Formula & Symmetry & Theory & Remark & Energy of formation [eV/atom] \\
\hline
NiAg2Cu4 & R3m & HSE06 hybrid DFT & doubtful: it includes the strain energy of another functional's geometry & 0.16 \\